{"compound": "OH-terminated monoclinic HfO2(-111) (2.3 terminal and 2.3 bridging OH nm⁻²)", "system": "reaction O-H* + MoO2Cl2 → O-MoO2Cl* + HCl at a full inhibitor layer of (dimethylamino)trimethylsilane (bound by SiMe3(NMe2) + H* → SiC3H9* + C2H7N; 3.1 per nm²), less one molecule per cell,, 1.31 nm² cell, gas at 10 Pa", "method": "transition-state theory on r²SCAN+rVV10", "remark": "not checked against measurements; a lower path may exist; from a constrained structure, not a true saddle; the reference layer relaxed to a lower form; the top may be a constrained point on the way into the layer; with estimated vibrations", "log₁₀ of the net reaction rate per surface site (s⁻¹) at 250 °C, side reactions ignored": -5.8, "log₁₀ of the net reaction rate per surface site (s⁻¹) at 400 °C, side reactions ignored": -1.7, "log₁₀ of the net reaction rate per surface site (s⁻¹) at 550 °C, side reactions ignored": -0.2}
{"compound": "clean TiN(100)", "system": "bis(ethylcyclopentadienyl)ruthenium adsorbed on a full inhibitor layer of diethyl sulfide (bound by Et2S → C2H5S* + C2H5*; 2.2 per nm²), less one molecule per cell,, 1.78 nm² cell", "method": "r²SCAN+rVV10", "remark": "not checked against measurements", "ΔE_ads for the molecularly adsorbed state (negative = stable) [eV]": -1.18}
{"compound": "bare W(110)", "system": "WF6 adsorbed on a full inhibitor layer of aniline (bound by aniline → C6H6N* + ½ H2; 2.7 per nm²), 1.48 nm² cell, gas at 10 Pa", "method": "transition-state theory on rev-vdW-DF2//r²SCAN+rVV10", "remark": "not checked against measurements; the adsorbed precursor is ionized, so this holds only at about one per cell; with estimated vibrations", "log10(equilibrium coverage) of the molecularly adsorbed species at 400 °C, as a fraction of sites and with reactions neglected": -5.1}
{"compound": "methylated amorphous SiO2 (a model of SiOCH), with 2.8 Si-CH3 and 1.4 OH per nm², carrying the product of O-H* + Ru(acac)2(CO)2 → O-Ru(acac)(CO)2* + Hacac", "system": "reaction Ru(acac)(CO)2* + H2 → RuH(CO)2* + Hacac, 1.45 nm² cell", "method": "optB88-vdW//r²SCAN+rVV10", "remark": "not checked against measurements; one patch of a glass that a learned potential made; the slab may have a lower form", "activation energy from the adsorbed state [eV]": 0.86, "transition-state level, with the zero of energy at the separated reactants [eV]": 0.49, "adsorbed-product state energy with respect to the isolated reactants [eV]": -0.61, "reaction energy from the separated reactants to the separated products [eV]": 0.97, "overall reaction energy, separated reactants to separated products (annealed surface) [eV]": 0.81, "product desorption energy [eV]": 1.59}